Simulation summary

Task: estimate the harmonic transition-state theory on optB88-vdW//rev-vdW-DF2 result for the reaction Al(N(CH3)2)(CH3)* → Al(CH3)* + N(CH3)2* on Mo(110) (remark: the same calculation in rev-vdW-DF2 missed its lab check on barriers).
Answer: decadic logarithm of the forward rate coefficient in s⁻¹ at 200 °C 9.2, decadic logarithm of the forward rate coefficient in s⁻¹ at 300 °C 9.8, decadic logarithm of the forward rate coefficient in s⁻¹ at 400 °C 10.2 and base-10 logarithm of the per-site reverse rate constant in s⁻¹ at 300 °C and unit coverages 7.8

Q: What does harmonic transition-state theory on r2SCAN+rVV10//rev-vdW-DF2 give for the bond scission of adsorbed CH2NH that gives CH2N* and H* on rhodium (111) (remark: the same calculation in rev-vdW-DF2 missed its lab check on barriers; the slab's lower magnetic state isn't used)?
A: The decadic logarithm of the forward rate coefficient in s⁻¹ at 200 °C is 4.2, the decadic logarithm of the forward rate coefficient in s⁻¹ at 300 °C is 5.8, the decadic logarithm of the forward rate coefficient in s⁻¹ at 400 °C is 7.0, the base-10 logarithm of the per-site reverse rate constant in s⁻¹ at 300 °C and unit coverages is 2.1 and the common logarithm of the reaction probability per molecule striking the surface from the gas at 300 °C is 0.0.

Task: estimate the harmonic transition-state theory on r2SCAN+rVV10//rev-vdW-DF2 result for the reaction NH3* + Cl* → NH2* + HCl* on Mo/Si-terminated tetragonal MoSi2(110) (remark: the same calculation in rev-vdW-DF2 missed its lab check on barriers).
Answer: lg(kf/s⁻¹) at 200 °C, site-normalised, unit coverages -3.3, lg(kf/s⁻¹) at 300 °C, site-normalised, unit coverages -0.7, lg(kf/s⁻¹) at 400 °C, site-normalised, unit coverages 1.2 and base-10 logarithm of the per-site reverse rate constant in s⁻¹ at 300 °C and unit coverages 10.2

Task: estimate the harmonic transition-state theory on RPBE//rev-vdW-DF2 result for breakdown of SiH3CH3 already adsorbed on Co/Si-terminated CoSi(100) into CH3* and SiH3* (remark: it probably has a faster way to split).
Answer: decadic logarithm of the forward rate coefficient in s⁻¹ at 200 °C 1.6, decadic logarithm of the forward rate coefficient in s⁻¹ at 300 °C 3.5, decadic logarithm of the forward rate coefficient in s⁻¹ at 400 °C 4.9, base-10 logarithm of the per-site reverse rate constant in s⁻¹ at 300 °C and unit coverages 5.1 and common logarithm of the reaction probability per molecule striking the surface from the gas at 300 °C -8.6

Task: estimate the harmonic transition-state theory on rev-vdW-DF2 result for the reaction TaHCp2* → TaH(Cp)* + (Cp)* on Si-terminated TaSi2(10-12) (remark: this method missed its lab check on barriers; the barrier may be far too high, as the path may not begin at the reactant's lowest pose).
Answer: decadic logarithm of the forward rate coefficient in s⁻¹ at 200 °C 2.9, decadic logarithm of the forward rate coefficient in s⁻¹ at 300 °C 4.6, decadic logarithm of the forward rate coefficient in s⁻¹ at 400 °C 5.9 and base-10 logarithm of the per-site reverse rate constant in s⁻¹ at 300 °C and unit coverages -4.8

Task: estimate the harmonic transition-state theory on rev-vdW-DF2 result for *CH3NC(CH3)NCH2 + *O → *CH3NC(CH3)NCH + *OH on Ru(10-15) (remark: this method missed its lab check on barriers).
Answer: lg(kf/s⁻¹) at 200 °C, site-normalised, unit coverages -3.8, lg(kf/s⁻¹) at 300 °C, site-normalised, unit coverages -0.8, lg(kf/s⁻¹) at 400 °C, site-normalised, unit coverages 1.2 and base-10 logarithm of the per-site reverse rate constant in s⁻¹ at 300 °C and unit coverages 2.1

Task: estimate the harmonic transition-state theory on r2SCAN+rVV10//rev-vdW-DF2 result for the surface step CCCC(ads) → CCC(ads) + C(ads) on C54-phase TiSi2(111) with Si termination (remark: the same calculation in rev-vdW-DF2 missed its lab check on barriers; the surface itself rearranges).
Answer: decadic logarithm of the forward rate coefficient in s⁻¹ at 200 °C 1.7, decadic logarithm of the forward rate coefficient in s⁻¹ at 300 °C 3.7, decadic logarithm of the forward rate coefficient in s⁻¹ at 400 °C 5.2 and base-10 logarithm of the per-site reverse rate constant in s⁻¹ at 300 °C and unit coverages -0.8

Task: estimate the harmonic transition-state theory on rev-vdW-DF2 result for the reaction NH2* → NH* + H* on Ir(111) precovered with 5.8 NH per nm² (1.03 nm² cell) (remark: this method missed its lab check on clean surfaces' barriers).
Answer: decadic logarithm of the forward rate coefficient in s⁻¹ at 200 °C 2.1, decadic logarithm of the forward rate coefficient in s⁻¹ at 300 °C 4.1, decadic logarithm of the forward rate coefficient in s⁻¹ at 400 °C 5.5 and base-10 logarithm of the per-site reverse rate constant in s⁻¹ at 300 °C and unit coverages 2.9

Q: What does harmonic transition-state theory on RPBE//rev-vdW-DF2 give for the reaction SiH2F2* → SiH2F* + F* on Si-terminated tetragonal WSi2(112)?
A: The decadic logarithm of the forward rate coefficient in s⁻¹ at 200 °C is 3.2, the decadic logarithm of the forward rate coefficient in s⁻¹ at 300 °C is 4.5, the decadic logarithm of the forward rate coefficient in s⁻¹ at 400 °C is 5.5, the base-10 logarithm of the per-site reverse rate constant in s⁻¹ at 300 °C and unit coverages is -3.3 and the common logarithm of the reaction probability per molecule striking the surface from the gas at 300 °C is -11.6.

Q: What does harmonic transition-state theory on rev-vdW-DF2 give for CH3CH(C)NC(CH3)NCH(CH)CH3* → CH3CH(C)NC(CH3)N* + CH3CHCH* on Co(0001) (remark: this method missed its lab check on barriers)?
A: The decadic logarithm of the forward rate coefficient in s⁻¹ at 200 °C is 4.8, the decadic logarithm of the forward rate coefficient in s⁻¹ at 300 °C is 6.3, the decadic logarithm of the forward rate coefficient in s⁻¹ at 400 °C is 7.3 and the base-10 logarithm of the per-site reverse rate constant in s⁻¹ at 300 °C and unit coverages is 0.9.

Q: What does harmonic transition-state theory on rev-vdW-DF2 give for the reaction HCO* → CH* + O* on Al-terminated Al3Ti(110) (remark: this method missed its lab check on barriers)?
A: The decadic logarithm of the forward rate coefficient in s⁻¹ at 200 °C is 12.0, the decadic logarithm of the forward rate coefficient in s⁻¹ at 300 °C is 12.2, the decadic logarithm of the forward rate coefficient in s⁻¹ at 400 °C is 12.3 and the base-10 logarithm of the per-site reverse rate constant in s⁻¹ at 300 °C and unit coverages is -5.4.

Task: estimate the harmonic transition-state theory on rev-vdW-DF2 result for the reaction MoN* → Mo* + N* on Mo/N-terminated β-Mo2N(001) (remark: this method missed its lab check on barriers; the saddle has no imaginary mode on a rigid slab; the barrier may be too low, as DFT didn't follow the whole path).
Answer: decadic logarithm of the forward rate coefficient in s⁻¹ at 200 °C 1.6, decadic logarithm of the forward rate coefficient in s⁻¹ at 300 °C 3.5, decadic logarithm of the forward rate coefficient in s⁻¹ at 400 °C 4.9 and base-10 logarithm of the per-site reverse rate constant in s⁻¹ at 300 °C and unit coverages 4.8

Task: estimate the harmonic transition-state theory on r2SCAN+rVV10//rev-vdW-DF2 result for the reaction cyclo[CCHCHCHCH]* → cyclo[CCCHCHCH]* + H* on Ni/Si-terminated NiSi(111) (remark: the same calculation in rev-vdW-DF2 missed its lab check on barriers).
Answer: decadic logarithm of the forward rate coefficient in s⁻¹ at 200 °C 5.0, decadic logarithm of the forward rate coefficient in s⁻¹ at 300 °C 6.5, decadic logarithm of the forward rate coefficient in s⁻¹ at 400 °C 7.5 and base-10 logarithm of the per-site reverse rate constant in s⁻¹ at 300 °C and unit coverages 0.1